Calculated properties

AlGe5Bi2 in No. 166
functional: r2SCAN+rVV10
volume: 26.6 Å³ per atom

CrRuTe3 in No. 10
functional: r2SCAN+rVV10
volume: 23.3 Å³ per atom